{"compound": "hydroxylated α-cristobalite SiO2(101) (4.9 OH/nm², single silanols)", "system": "etch step (*O)3Si(CH3) + OH(g) → (*O)3Si(CH2•) + H2O(g) (OH• taking H), simulation box with 1.63 nm² in-plane area", "method": "r²SCAN+rVV10", "remark": "so low a frequency is only rough", "TS imag. freq. (lower limit) [1/cm]": 122}